## formation of cyclo[CCCHCHCHCH]* and H* from cyclo[CCHCHCHCHCH]* on the Rh(100) facet
harmonic transition-state theory on rev-vdW-DF2 results
remark: this method missed its lab check on barriers
log10 of the forward rate constant in s⁻¹ (200 °C): 9.1
log10 of the forward rate constant in s⁻¹ (300 °C): 9.9
log10 of the forward rate constant in s⁻¹ (400 °C): 10.4
log10 of the backward rate constant in s⁻¹ (300 °C, per site at unit coverages): 8.1

## reaction Ru(CH2CHCHCH2)(PhEt)* → Ru(CH2CHCHCH)(PhEt)* + H* on Ru(0001) precovered with 10.1 H per nm², 1.59 nm² cell, PhEt: ethylbenzene
harmonic transition-state theory on rev-vdW-DF2 results
remark: this method missed its lab check on clean surfaces' barriers; an adsorbate's ring lies on the surface, and has nearly left its metal; the search may have missed a lower arrangement of the layer; may be too fast, as any rise to the separated fragments isn't counted
log10 of the forward rate constant in s⁻¹ (200 °C): 6.8
log10 of the forward rate constant in s⁻¹ (300 °C): 7.8
log10 of the forward rate constant in s⁻¹ (400 °C): 8.4

## reaction Hf(MeCp)2* + H* → Hf(MeCp)* + MeCpH* on Hf/N-terminated HfN(100), MeCpH: 1-methylcyclopentadiene
harmonic transition-state theory on RPBE//rev-vdW-DF2 results
remark: only an estimate, as no saddle converged
log10 of the forward rate constant in s⁻¹ (200 °C, per site at unit coverages): -1.7
log10 of the forward rate constant in s⁻¹ (300 °C, per site at unit coverages): 0.9
log10 of the forward rate constant in s⁻¹ (400 °C, per site at unit coverages): 2.7
log10 of the backward rate constant in s⁻¹ (300 °C, per site at unit coverages): 6.3

## reaction Cu(dmap)2* + H* → Cu(dmap)* + Hdmap* on Al/Cu-terminated η2-CuAl(001) (axes b < c < a), Hdmap: 1-dimethylamino-2-propanol, dmap: 1-dimethylamino-2-propoxide
harmonic transition-state theory on RPBE//rev-vdW-DF2 results
log10 of the forward rate constant in s⁻¹ (200 °C, per site at unit coverages): -0.4
log10 of the forward rate constant in s⁻¹ (300 °C, per site at unit coverages): 2.3
log10 of the forward rate constant in s⁻¹ (400 °C, per site at unit coverages): 4.2
log10 of the backward rate constant in s⁻¹ (300 °C, per site at unit coverages): 2.1

## the reaction SiHCl3* → SiHCl2* + Cl* on Si-terminated NbSi2(10-12) precovered with 16.3 F per nm², 1.53 nm² cell
harmonic transition-state theory on rev-vdW-DF2 results
remark: this method missed its lab check on clean surfaces' barriers; the surface itself rearranges; the layer has a lower arrangement that the search missed; the barrier may be too high, as the path starts above the reactants' lowest state; the layer rearranges into a higher form than its reference, and a lower one may exist; may include a further rebuilding of the surface
log10 of the forward rate constant in s⁻¹ (200 °C): -33.1
log10 of the forward rate constant in s⁻¹ (300 °C): -25.3
log10 of the forward rate constant in s⁻¹ (400 °C): -19.8

## CH$_3$CH(CH$_3$)CH$_3$(a) → CH$_3$CH(CH$_2$)CH$_3$(a) + H(a) on RuAl(110)-Al/Ru
harmonic transition-state theory on rev-vdW-DF2 results
remark: this method missed its lab check on barriers
log10 of the forward rate constant in s⁻¹ (200 °C): 6.7
log10 of the forward rate constant in s⁻¹ (300 °C): 7.7
log10 of the forward rate constant in s⁻¹ (400 °C): 8.4
log10 of the backward rate constant in s⁻¹ (300 °C, per site at unit coverages): 6.2
log10 of the reaction probability per collision from the gas (300 °C): -2.9

## loss of one H atom from adsorbed CH$_2$CHCHC to the Ir(100) surface, leaving CHCHCHC* and H*
harmonic transition-state theory on r2SCAN+rVV10//rev-vdW-DF2 results
remark: the same calculation in rev-vdW-DF2 missed its lab check on barriers
log10 of the forward rate constant in s⁻¹ (200 °C): 12.1
log10 of the forward rate constant in s⁻¹ (300 °C): 12.3
log10 of the forward rate constant in s⁻¹ (400 °C): 12.4
log10 of the backward rate constant in s⁻¹ (300 °C, per site at unit coverages): 6.7

## reaction Pt(CH3)2(CO)2* → Pt(CH3)(CO)2* + CH3* on Si-terminated PtSi(011) (axes b < a < c) precovered with 15.8 Si per nm², slab cell with a surface area of 1.58 nm²
harmonic transition-state theory on r2SCAN+rVV10//rev-vdW-DF2 results
remark: the same calculation in rev-vdW-DF2 missed its lab check on clean surfaces' barriers; the surface itself rearranges; the barrier may be too high, as the path starts above the reactants' lowest state; the search may have missed a lower arrangement of the layer; may be too fast, as any rise to the separated fragments isn't counted
log10 of the forward rate constant in s⁻¹ (200 °C): 5.0
log10 of the forward rate constant in s⁻¹ (300 °C): 6.1
log10 of the forward rate constant in s⁻¹ (400 °C): 6.9

## reaction iPr-dad* → 2 CH3CH(CH3)NCH* on Al-terminated NiAl(100), iPr-dad: 1,4-diisopropyl-1,4-diazabutadiene
harmonic transition-state theory on rev-vdW-DF2 results
remark: this method missed its lab check on barriers
log10 of the forward rate constant in s⁻¹ (200 °C): 4.9
log10 of the forward rate constant in s⁻¹ (300 °C): 6.4
log10 of the forward rate constant in s⁻¹ (400 °C): 7.4
log10 of the backward rate constant in s⁻¹ (300 °C, per site at unit coverages): -2.4
log10 of the reaction probability per collision from the gas (300 °C): 0.0

## reaction Mo(CH2CHCH2)Cp(CO)2* + O* → Mo(CH2CHCH2)Cp(CO)* + CO2* on Mo(321) precovered with 10.8 O per nm², slab cell with a surface area of 1.67 nm²
harmonic transition-state theory on RPBE//rev-vdW-DF2 results
remark: an adsorbed state may be short-lived; it may split as it lands; the barrier may be far too high, as the path may not begin at the reactant's lowest pose; the layer rearranges into a higher form than its reference, and a lower one may exist; only an estimate, as no saddle converged; may be too fast, as any rise to the separated fragments isn't counted
log10 of the forward rate constant in s⁻¹ (200 °C, per site at unit coverages): -21.9
log10 of the forward rate constant in s⁻¹ (300 °C, per site at unit coverages): -16.0
log10 of the forward rate constant in s⁻¹ (400 °C, per site at unit coverages): -11.9

## the reaction Al(CH3CH(CH2)CH3)Cl2* → Al(CH3CH(CH2)CH3)Cl* + Cl* on Al-terminated D023-ZrAl3(110)
harmonic transition-state theory on rev-vdW-DF2 results
remark: this method missed its lab check on barriers
log10 of the forward rate constant in s⁻¹ (200 °C): 11.6
log10 of the forward rate constant in s⁻¹ (300 °C): 11.8
log10 of the forward rate constant in s⁻¹ (400 °C): 12.0
log10 of the backward rate constant in s⁻¹ (300 °C, per site at unit coverages): 11.2
log10 of the reaction probability per collision from the gas (300 °C): 0.0

## elementary step MoI$_4$(ads) + SiH$_3$(ads) → MoI$_3$(ads) + SiH$_3$I(ads) on Mo/Si-terminated tetragonal MoSi$_2$(110)
harmonic transition-state theory on optB88-vdW//rev-vdW-DF2 results
remark: the same calculation in rev-vdW-DF2 missed its lab check on barriers
log10 of the forward rate constant in s⁻¹ (200 °C, per site at unit coverages): 7.2
log10 of the forward rate constant in s⁻¹ (300 °C, per site at unit coverages): 8.1
log10 of the forward rate constant in s⁻¹ (400 °C, per site at unit coverages): 8.8
log10 of the backward rate constant in s⁻¹ (300 °C, per site at unit coverages): 10.4

## surface step CCHCH$_2$O* + O* → CCHCHO* + OH* on the (111) face of platinum
harmonic transition-state theory on r2SCAN+rVV10//rev-vdW-DF2 results
remark: the same calculation in rev-vdW-DF2 missed its lab check on barriers
log10 of the forward rate constant in s⁻¹ (200 °C, per site at unit coverages): -0.5
log10 of the forward rate constant in s⁻¹ (300 °C, per site at unit coverages): 1.9
log10 of the forward rate constant in s⁻¹ (400 °C, per site at unit coverages): 3.6
log10 of the backward rate constant in s⁻¹ (300 °C, per site at unit coverages): -3.5

## Si$_2$H$_6$(a) → SiH$_3$SiH$_2$(a) + H(a) on Si-terminated t-WSi$_2$(112) predosed to a coverage of 6.4 Br atoms/nm², slab cell with a surface area of 1.24 nm²
harmonic transition-state theory on RPBE//rev-vdW-DF2 results
remark: the surface itself rearranges; the layer has a lower arrangement that the search missed; the saddle has no imaginary mode on a rigid slab; the saddle is mainly another motion than the bond's breaking; the reactant is unbound in this method, so this means little
log10 of the forward rate constant in s⁻¹ (200 °C): -7.1
log10 of the forward rate constant in s⁻¹ (300 °C): -3.9
log10 of the forward rate constant in s⁻¹ (400 °C): -1.6

## reaction Al(acac)Cl* → AlCl* + acac* on Al/Cu-terminated θ-CuAl2(101), acac: acetylacetonate
harmonic transition-state theory on r2SCAN+rVV10//rev-vdW-DF2 results
remark: the same calculation in rev-vdW-DF2 missed its lab check on barriers; DFT didn't follow the whole path
log10 of the forward rate constant in s⁻¹ (200 °C): 1.1
log10 of the forward rate constant in s⁻¹ (300 °C): 3.6
log10 of the forward rate constant in s⁻¹ (400 °C): 5.3
log10 of the backward rate constant in s⁻¹ (300 °C, per site at unit coverages): 8.2

## the reaction Si2H6* → 2 SiH3* on Si-terminated C54-TiSi2(111) precovered with 10.3 CH3 per nm², 1.36 nm² cell
harmonic transition-state theory on RPBE//rev-vdW-DF2 results
remark: the surface itself rearranges; the layer rearranges into a lower form than its reference; an adsorbed state may be short-lived; the layer has a lower arrangement that the search missed; the barrier may be too high, as the path starts above the reactants' lowest state; the program warned about an electronic state; counts from the reactant's rearranged layer; the top may be too high, as its layer is in a higher form than the reactant's; may include a further rebuilding of the surface; the barrier may be too low, as DFT didn't follow the whole path; the reactant is unbound in this method, so this means little
log10 of the forward rate constant in s⁻¹ (200 °C): -20.2
log10 of the forward rate constant in s⁻¹ (300 °C): -13.9
log10 of the forward rate constant in s⁻¹ (400 °C): -9.5

## the reaction Sc(MeCp)* + H* → Sc* + MeCpH* on Sc/Si-terminated ScSi(010) (axes c < a < b), MeCpH: 1-methylcyclopentadiene
harmonic transition-state theory on optB88-vdW//rev-vdW-DF2 results
remark: the same calculation in rev-vdW-DF2 missed its lab check on barriers; the saddle is only one stage's, and another may be higher; a lower path, on which other bonds change too, may exist; DFT didn't follow the whole path
log10 of the forward rate constant in s⁻¹ (200 °C, per site at unit coverages): -14.2
log10 of the forward rate constant in s⁻¹ (300 °C, per site at unit coverages): -9.5
log10 of the forward rate constant in s⁻¹ (400 °C, per site at unit coverages): -6.1
log10 of the backward rate constant in s⁻¹ (300 °C, per site at unit coverages): 7.2

## Mo(NH)Br$_4$* → Mo(HBr)NBr$_3$* on the Mo/N-terminated β-Mo$_2$N(001) surface
harmonic transition-state theory on r2SCAN+rVV10//rev-vdW-DF2 results
remark: the same calculation in rev-vdW-DF2 missed its lab check on barriers; no saddle was found on the path
log10 of the forward rate constant in s⁻¹ (200 °C): -3.0
log10 of the forward rate constant in s⁻¹ (300 °C): 0.2
log10 of the forward rate constant in s⁻¹ (400 °C): 2.4
log10 of the backward rate constant in s⁻¹ (300 °C): 9.9

## surface reaction CH$_3$C(CH$_2$)NCHCH_ads → CH$_2$C(CH$_2$)NCHCH_ads + H_ads on NiSi(010) terminated by both Ni and Si atoms (axis convention b < a < c)
harmonic transition-state theory on RPBE//rev-vdW-DF2 results
log10 of the forward rate constant in s⁻¹ (200 °C): 3.6
log10 of the forward rate constant in s⁻¹ (300 °C): 5.1
log10 of the forward rate constant in s⁻¹ (400 °C): 6.2
log10 of the backward rate constant in s⁻¹ (300 °C, per site at unit coverages): 5.8

## elementary step Al(Me-amd)(CH$_3$)* → Al(CH$_3$)* + Me-amd* on the Al-terminated Ni$_2$Al$_3$(10-11) surface, Me-amd: N,N'-dimethylacetamidinate
harmonic transition-state theory on rev-vdW-DF2 results
remark: this method missed its lab check on barriers
log10 of the forward rate constant in s⁻¹ (200 °C): 5.1
log10 of the forward rate constant in s⁻¹ (300 °C): 6.7
log10 of the forward rate constant in s⁻¹ (400 °C): 7.8
log10 of the backward rate constant in s⁻¹ (300 °C, per site at unit coverages): 5.1

## reaction Al(CH3)2Cl* → Al(CH3)Cl* + CH3* on Al-terminated γ-TiAl(110) precovered with 6.6 I per nm², slab cell with a surface area of 1.37 nm²
harmonic transition-state theory on RPBE//rev-vdW-DF2 results
remark: the surface itself rearranges; the layer rearranges into a higher form than its reference, and a lower one may exist; an adsorbed state may be short-lived; the saddle has no imaginary mode on a rigid slab; may include a further rebuilding of the surface; may be too fast, as any rise to the separated fragments isn't counted; the reactant is unbound in this method, so this means little
log10 of the forward rate constant in s⁻¹ (200 °C): -20.9
log10 of the forward rate constant in s⁻¹ (300 °C): -15.4
log10 of the forward rate constant in s⁻¹ (400 °C): -11.6